| Compound | Case | Functional | Remark | Result |
|---|---|---|---|---|
| otherwise clean silicon (001)-(2×1) surface | reaction PHC(CH3)3* → PH* + H* + CH2C(CH3)2(g) (β-hydride elimination; the group's β H atom goes to a surface Si atom that is three or more bonds from its site) at the two atoms of one dimer (Si-PHC(CH3)3 and Si-H), 2.36 nm² cell | transition-state theory on rev-vdW-DF2//r²SCAN+rVV10 | not checked against measurements; the surface rearranged as it relaxed | common logarithm of the reaction rate constant over the barrier (s⁻¹) at T = 400 °C 1.7; common logarithm of the reaction rate constant over the barrier (s⁻¹) at T = 600 °C 4.3; common logarithm of the reaction rate constant over the barrier (s⁻¹) at T = 800 °C 6.0; common logarithm of the reaction rate constant over the barrier (s⁻¹) at T = 1000 °C 7.2 |
| silanol-terminated SiO2(101) in the α-cristobalite structure, αOH = 4.9 OH/nm² (single silanols only) | reaction Mg-O-H* + HfCl4 → Mg-O-HfCl3* + HCl (next cycle's ligand exchange; following O-H* + MgCp2 → O-Mg(C5H5)* + CpH and then O-Mg(C5H5)* + H2O → O-Mg(OH)* + CpH; the grafted Mg is bonded to two O and one OH of the surface), 1.63 nm² cell | transition-state theory on HSE06-D3(BJ)//r²SCAN+rVV10 | r2SCAN+rVV10 missed its lab check on barriers; other bonds change too; the products lie above the transition state; the reference surface relaxed to a lower form | log₁₀ of the first-order rate constant for reaction from the adsorbed state, in s⁻¹, at 100 °C -11.1; log₁₀ of the first-order rate constant for reaction from the adsorbed state, in s⁻¹, at 200 °C -5.9; log₁₀ of the first-order rate constant for reaction from the adsorbed state, in s⁻¹, at 300 °C -2.5; log₁₀ of the first-order rate constant for reaction from the adsorbed state, in s⁻¹, at 400 °C -0.1 |
| otherwise H-covered Si/Ge(001)-(2×1) with 1 ML Si | reaction Cl* + H* → HCl(g) (recombinative desorption) with one atom from each of two neighbouring top atoms that aren't dimerised (SiH-Cl and SiH-H), 2.56 nm² cell | transition-state theory on r²SCAN+rVV10 | this method missed its lab check on barriers; a lower path may exist | common logarithm of the reaction rate constant over the barrier (s⁻¹) at T = 300 °C -5.2; common logarithm of the reaction rate constant over the barrier (s⁻¹) at T = 400 °C -2.5; common logarithm of the reaction rate constant over the barrier (s⁻¹) at T = 500 °C -0.5 |